Simulation summary

Task: estimate the a mean-field microkinetic model on optB88-vdW//rev-vdW-DF2 (worse than guessing on published processes) result for Ir growth on Ir(111) by thermal ALD with alternating pulses of Ir(C2H4)2(acac) and H2O (doses: 10 Pa for 2 s then 100 Pa for 10 s, with 5 s purges, acac: acetylacetonate) (remark: this model missed its lab check; the model has no sink for the precursor's carbon, so any that stays limits growth; no sign that the precursor is stable).
Answer: highest temperature of the ALD window (scanned from 50 to 400 °C) 350 °C

Q: What does a mean-field microkinetic model on RPBE//rev-vdW-DF2 (worse than guessing on published processes) give for [RuCl2(CO)3]2 + H2 thermal ALD of Ru on an Ru(0001) substrate (doses: 10 Pa for 2 s then 100 Pa for 10 s, with 5 s purges) (remark: this model missed its lab check; the model has no sink for the precursor's carbon, so any that stays limits growth; no sign that the precursor is stable)?
A: The highest temperature of the ALD window (scanned from 50 to 400 °C) is 375 °C.

Task: estimate the a mean-field microkinetic model on rev-vdW-DF2 (worse than guessing on published processes) result for thermal ALD of Rh on Rh(111) from [RhCl(CO)2]2, then O2, then CH3OH (doses: 10 Pa for 2 s then 100 Pa for 10 s then 100 Pa for 10 s, with 5 s purges) (remark: this model missed its lab check; the model has no sink for the precursor's carbon, so any that stays limits growth; no sign that the precursor is stable; the film may be impure; by-products leave only because the model's crowding weakens their binding; near this end, may be a numerical spike; near this end, a gap in growth may be false, as a full layer can jam in the model).
Answer: highest temperature of the ALD window (scanned from 50 to 400 °C) 250 °C